Mg$_3$Ba$_2$Si$_4$ in C2/m | r²SCAN | B$_0$: 53 GPa
Fe$_3$B$_2$ in P4/mbm | r²SCAN | B$_0$: 235 GPa